Computed values

Au₄InY in Cmmm, no. 65; r2SCAN; G 27.0 GPa; modulus of elasticity in tension 75.1 GPa; transverse contraction ratio 0.39; crystallographic density Dx 13.9 g/cm^3; bulk modulus B 111 GPa; A^U 1.4
Ba₂P₂Zn in Ibam, no. 72; GW (G0W0 from r²SCAN); computed minimum direct energy gap 1.54 eV; Z factor at the valence band edge 0.75; Z_CBM 0.78; computed fundamental gap including spin–orbit effects 1.36 eV; computed minimum vertical band gap in the presence of SOC 1.51 eV
CaSn2P2 in R-3m; r²SCAN+rVV10; second-order elastic constant C11 119 GPa; second-order elastic constant C12 38.0 GPa; second-order elastic constant C13 30.0 GPa; second-order elastic constant C33 67.2 GPa; second-order elastic constant C44 51.1 GPa; second-order elastic constant C14 -21.6 GPa
costibite (cobalt antimony sulfide); r2SCAN; onset of interband transitions 0.87 eV; solar absorptance of an opaque sample 53 %; VLT (10 nm film) 22 %; width of the photon-energy range with hyperbolic dispersion 0.00 eV; average interband dielectric loss factor ε″ over the 800–2500 nm band 4.1
NiZn₅Zr in P4/mmm, no. 123; r2SCAN; volume per atom 15.6 Å^3/atom
Mg₂Pd₅Te in Pbam, no. 55; r2SCAN; electric field gradient Vzz at Mg -0.70 ×10²¹ V/m²; (Vxx − Vyy)/Vzz at the Mg site 0.73; Mg NQCC (absolute value) 3.38 MHz; highest NQR transition frequency for Mg 0.933 MHz; electric field gradient Vzz at Te 8.48 ×10²¹ V/m²; (Vxx − Vyy)/Vzz at the Te site 0.45
CaCoGe₂Ir in I4̄m2, no. 119; r2SCAN; Co-site μ_spin magnitude (incl. SOC) 0.35 μ_B
Al₃CoCu₂Hf₃ in P6̄2m, no. 189; r2SCAN; resistivity–mean free path product along the worst axis 22.0 ×10⁻¹⁶ Ω m²
LiPaS₄Y in Imma, no. 74; r²SCAN+rVV10; effective mass of holes in the b direction 4.5 mₑ
Cd2ZnTeO6 in R3; r2SCAN; E_f -1.33 eV atom⁻¹
B₇FMg₃O₁₃ boracite; r2SCAN; electric field gradient Vzz at Mg 2.33 ×10²¹ V/m²; (Vxx − Vyy)/Vzz at the Mg site 0.55; Mg NQCC (absolute value) 11.2 MHz; highest NQR transition frequency for Mg 3.20 MHz; electric field gradient Vzz at F -4.43 ×10²¹ V/m²; (Vxx − Vyy)/Vzz at the F site 0.00
Ni₃Y₃Zn₈ in Immm, no. 71; r2SCAN; L* value 83; CIELAB a* 1; b* 5; chroma C* 5
HfZn12 in I4/mmm; r2SCAN; L* value 82; CIELAB a* -1; b* -4; chroma C* 4
AuLa₃Se₇Si in P6₃, no. 173; r²SCAN+rVV10; per-atom electron population of the occupied La(5d) states 1.8; per-atom electron population of the occupied La(4f) states 0.2; occupied La 4f band centre relative to the VBM -1.29 eV; per-atom electron population of the occupied Au(5d) states 9.5; occupied Au 5d band centre relative to the VBM -3.47 eV; per-atom electron population of the occupied Si(3p) states 2.3
Y2Ni3Ga in P63/mmc; r2SCAN; average Y Bader charge 1.49 e; average Ni Bader charge -0.82 e; average Ga Bader charge -0.52 e
AlMg₆S₈ in Fm3̄m, no. 225; r2SCAN; per-atom electron population of the occupied Al(3p) states 1.8; per-atom electron population of the occupied S(3p) states 5.2; DOS-weighted average of E − EF over occupied S 3p states -1.90 eV